At the WC level, the Mo-Pt-Co compound Mo₃Pt₄Co [Cmm2, No. 35] (lattice fixed to that of Mo₃Ru₄Co) shows a N(E) within ~0.2 eV of E_F of 0.905 states/eV per atom.